- Ba2SrUO6 (barium strontium uranium oxide) (space group No. 148): DFT-PBEsol formation energy -3.14 eV/atom; vs lab value: Ba2SrUO6 (perovskite type): formation enthalpy = -3257.3 kJ/mol (298.15 K, solution calorimetry)
- Nb3TaO8 (space group Pmmm): DFT-r2SCAN formation energy -2.81 eV/atom
- K3GaP2 (potassium gallium phosphide) (space group No. 15): SCAN (remark: doubtful: it includes the strain energy of another functional's geometry) formation energy -0.46 eV/atom
- Sc3InAlN5 (scandium indium aluminum nitride) (space group No. 160): DFT-PBEsol formation energy -1.43 eV/atom
- Cu6TiWSe8 (copper titanium tungsten selenide) (space group No. 216): DFT-r2SCAN formation energy -0.50 eV/atom
- NiTe2 (space group P63/mmc): DFT-HSE06 (remark: doubtful: it includes the strain energy of another functional's geometry) formation energy -0.15 eV/atom; vs lab value: NiTe2 (P-3m1): formation enthalpy = -21 kcal/mol (298 K)
- SnIn2STe2 (space group No. 156): DFT-PBEsol formation energy -0.31 eV/atom
- RuMn2C6As6 (space group No. 162): WC (remark: not the ground state; doubtful: it includes the strain energy of another functional's geometry) formation energy 1.39 eV/atom
- HMgOF (space group Pmn21): DFT (LDA) (remark: doubtful: it includes the strain energy of another functional's geometry) formation energy -2.75 eV/atom
- IrZn2Ge (iridium zinc germanide) (space group No. 194): rMS-RPBEl (remark: doubtful: it includes the strain energy of another functional's geometry) formation energy -0.26 eV/atom
- PtTe2 (platinum telluride) (space group No. 194): SCAN (remark: doubtful: it includes the strain energy of another functional's geometry) formation energy -0.22 eV/atom; vs lab value: PtTe2 (P-3m1): formation enthalpy = -14 kcal/mol (298 K)
- K2CaSnSe4 (potassium calcium tin selenide) (space group No. 10): DFT-r2SCAN formation energy -1.29 eV/atom
- Al3B4Sb5As2 (space group No. 44): DFT-r2SCAN formation energy 0.18 eV/atom
- intermetallic Co3PtCu2 (space group No. 38): DFT-r2SCAN (remark: doubtful: it includes the strain energy of another functional's geometry) formation energy 0.02 eV/atom
- LiYNiSn (space group F-43m): MS0 formation energy -0.64 eV/atom
- Ge2H2Cl4 (space group No. 14): PET-MAD-S 1.6 (machine-learned potential) (remark: doubtful: it includes the strain energy of another functional's geometry) formation energy -0.65 eV/atom